Simulation summary

At the DFT-r2SCAN level, a Zn atom (bonded to 4 O; 3.57 Å from the defect) at interstitial H (charge +1; as a hydroxyl; nearest metals In at 2.6 Å, In at 2.7 Å, Zn at 3.0 Å, Zn at 3.6 Å and Zn at 3.8 Å) in a-InGaZnO<sub>4</sub> at a low density of 4.75 g/cm³ (remark: such values missed their lab check; a learned potential made the glass) shows a quadrupole coupling C_Q of ⁶⁷Zn of 26.8 MHz and a field-gradient asymmetry η of 0.66.
At the HSE06 on r²SCAN geometries level, a Zn atom (bonded to 4 O; 3.82 Å from the defect) at an O vacancy holding one H (charge +1; as H on metal; the missing O was bonded to 3 In and 1 Ga; nearest metals Ga at 1.7 Å, In at 2.3 Å, In at 2.6 Å, In at 2.7 Å and In at 3.3 Å) in amorphous 3:1:1 indium-gallium-zinc oxide (remark: such values missed their lab check; a learned potential made the glass) shows a quadrupole coupling C_Q of ⁶⁷Zn of -29.9 MHz.
According to DFT-r2SCAN, a Zn atom (bonded to 4 O; 3.23 Å from the defect) at an O vacancy (charge +2; the missing O was bonded to 3 In and 1 Zn; nearest metals In at 2.1 Å, In at 2.2 Å, Zn at 2.3 Å, In at 2.7 Å and Zn at 3.2 Å) in amorphous ternary oxide containing indium and zinc in a mole ratio of 2 to 1 (remark: such values missed their lab check; a learned potential made the glass; includes a lasting rearrangement of the glass) has a quadrupole coupling C_Q of ⁶⁷Zn of 37.5 MHz and a field-gradient asymmetry η of 0.72.
At the DFT-r2SCAN level, a Zn atom (bonded to 4 O; to 5 O without the defect; 2.43 Å from the defect) at an O vacancy holding one H (charge +1; as H on metal; the missing O was bonded to 1 In and 3 Zn; nearest metals Zn at 2.0 Å, Zn at 2.0 Å, In at 2.4 Å, Zn at 2.4 Å and Zn at 3.2 Å) in amorphous ternary oxide containing indium and zinc in a mole ratio of 1 to 3 (remark: such values missed their lab check; a learned potential made the glass; the sign means little, as η is near 1) shows a quadrupole coupling C_Q of ⁶⁷Zn of 24.6 MHz and a field-gradient asymmetry η of 0.99.
According to HSE06 on r²SCAN geometries, a Zn atom (bonded to 4 O at 1.92 to 2.14 Å) in amorphous In-Ga-Zn oxide (In:Ga:Zn = 2:1:3) (defect-free, quenched sample 1) (remark: such values missed their lab check; a learned potential made the glass) has a quadrupole coupling C_Q of ⁶⁷Zn of 24.9 MHz.
According to DFT-r2SCAN, a Zn atom (bonded to 5 O; to 4 O without the defect; 3.55 Å from the defect) at an O vacancy holding one H (charge -1; as H on metal; the missing O was bonded to 1 In, 1 Ga and 2 Zn; nearest metals Zn at 2.0 Å, Ga at 2.0 Å, In at 2.1 Å, Zn at 2.3 Å and Zn at 3.4 Å) in amorphous In-Ga-Zn oxide (In:Ga:Zn = 1:1:2) (remark: such values missed their lab check; a learned potential made the glass; it may ionize in a larger cell; metals trap two of the electrons, and in HSE06 such forms are almost never as stable as charge +1; the sign means little, as η is near 1) has a quadrupole coupling C_Q of ⁶⁷Zn of 15.1 MHz and a field-gradient asymmetry η of 0.96.
At the LAK on r²SCAN geometries level, a Zn atom (bonded to 4 O; 2.64 Å from the defect) at interstitial H (charge +1; as a hydroxyl; nearest metals Zn at 2.4 Å, In at 2.5 Å, Zn at 2.6 Å, In at 2.7 Å and Zn at 2.7 Å) in amorphous ternary oxide containing indium and zinc in a mole ratio of 1 to 1 (remark: such values missed their lab check; a learned potential made the glass; includes a lasting rearrangement of the glass) shows a quadrupole coupling C_Q of ⁶⁷Zn of 19.2 MHz.
At the DFT-r2SCAN level, a Zn atom (neighbours O at 1.92, 2.00, 2.01 and 2.02 Å; nearest metal Zn at 2.86 Å; 3.33 Å from the defect) at an O vacancy (charge +2; the missing O was bonded to 1 In, 1 Ga and 1 Zn; nearest metals Zn at 2.4 Å, Ga at 2.7 Å, In at 2.8 Å, Zn at 3.2 Å and Zn at 3.3 Å) in amorphous 5:1:6 indium-gallium-zinc oxide (remark: such values missed their lab check; a learned potential made the glass) shows a quadrupole coupling C_Q of ⁶⁷Zn of 22.8 MHz and a field-gradient asymmetry η of 0.28.
According to DFT-r2SCAN, a Zn atom (bonded to 4 O; 3.07 Å from the defect) at an O vacancy holding one H (charge -1; as H on metal; the missing O was bonded to 3 In and 1 Zn; nearest metals Ga at 1.7 Å, In at 1.7 Å, In at 2.5 Å, In at 2.9 Å and Zn at 3.2 Å) in amorphous In-Ga-Zn oxide (In:Ga:Zn = 4:1:1) (remark: such values missed their lab check; a learned potential made the glass; metals trap two of the electrons, and in HSE06 such forms are almost never as stable as charge +1) has a quadrupole coupling C_Q of ⁶⁷Zn of -13.6 MHz and a field-gradient asymmetry η of 0.58.
According to HSE06 on r²SCAN geometries, a Zn atom (bonded to 5 O at 1.93 to 2.21 Å) in amorphous 3:2:1 indium-gallium-zinc oxide (pristine structure from quench run 1) (remark: such values missed their lab check; a learned potential made the glass) has a quadrupole coupling C_Q of ⁶⁷Zn of -17.3 MHz.
At the DFT-r2SCAN level, a Zn atom (with a share of the trapped electrons; neighbours O at 1.94, 1.94 and 2.03 Å; nearest metal In at 2.68 Å; 1.68 Å from the defect) at an O vacancy (charge 0; the missing O was bonded to 1 In and 4 Zn; nearest metals Zn at 1.7 Å, Zn at 1.7 Å, In at 2.3 Å, Zn at 2.3 Å and Zn at 2.4 Å) in amorphous ternary oxide containing indium and zinc in a mole ratio of 1 to 5 (remark: such values missed their lab check; a learned potential made the glass; it may ionize in a larger cell; the sign means little, as η is near 1) shows a quadrupole coupling C_Q of ⁶⁷Zn of 18.1 MHz and a field-gradient asymmetry η of 0.92.
According to LAK on r²SCAN geometries, a Zn atom (bonded to 4 O; 3.87 Å from the defect) at an O vacancy (charge +2; the missing O was bonded to 1 In, 1 Ga and 2 Zn; nearest metals Ga at 2.0 Å, Zn at 2.1 Å, Zn at 2.6 Å, In at 2.7 Å and Zn at 3.2 Å) in amorphous 1:1:4 indium-gallium-zinc oxide (remark: such values missed their lab check; a learned potential made the glass; includes a lasting rearrangement of the glass) has a quadrupole coupling C_Q of ⁶⁷Zn of -15.6 MHz.
At the HSE06 on r²SCAN geometries level, a Zn atom (bonded to 4 O; 3.41 Å from the defect) at an O vacancy (charge +2; the missing O was bonded to 2 Ga and 2 Zn; nearest metals Ga at 2.1 Å, Zn at 2.4 Å, Zn at 2.8 Å, Ga at 3.0 Å and Zn at 3.4 Å) in amorphous Ga-Zn oxide (Ga:Zn = 1:2) (remark: such values missed their lab check; a learned potential made the glass; includes a lasting rearrangement of the glass) shows a quadrupole coupling C_Q of ⁶⁷Zn of 25.1 MHz.
According to LAK on r²SCAN geometries, a Zn atom (bonded to 5 O; 3.03 Å from the defect) at interstitial H (charge +1; as a hydroxyl; nearest metals Ga at 2.3 Å, Ga at 2.5 Å, Ga at 2.5 Å, In at 2.6 Å and Zn at 3.0 Å) in amorphous 2:2:1 indium-gallium-zinc oxide (remark: such values missed their lab check; a learned potential made the glass) has a quadrupole coupling C_Q of ⁶⁷Zn of 13.0 MHz.
According to r²SCAN with semicore states, a Zn atom (bonded to 4 O at 1.91 to 2.06 Å) in amorphous 5:1:3 indium-gallium-zinc oxide (pristine structure from quench run 4) (remark: such values missed their lab check; a learned potential made the glass; the sign means little, as η is near 1) has a quadrupole coupling C_Q of ⁶⁷Zn of 17.8 MHz.
According to LAK on r²SCAN geometries, a Zn atom (bonded to 5 O at 1.90 to 2.37 Å) in amorphous 4:2:3 indium-gallium-zinc oxide (pristine structure from quench run 6) (remark: such values missed their lab check; a learned potential made the glass) has a quadrupole coupling C_Q of ⁶⁷Zn of -25.9 MHz.